DFT results

Sr2ScAlO6 (Fm-3m)
functional: r²SCAN
enthalpy of formation: -2.95 eV/atom

Mg2Si3 (#58)
functional: GGA-PBEsol
atomic volume: 18.9 Å^3/atom

HfSn2Se6 (C2/m)
functional: r2SCAN+rVV10
directional harmonic mean hole mass ⟨1/m_h*⟩⁻¹: 0.424 m0

Mo2IrNi (#25)
functional: HISS
speed of sound (shear waves, polycrystal): 3.197 km/s
Debye temperature Θ_D from the average sound velocity: 446.2 K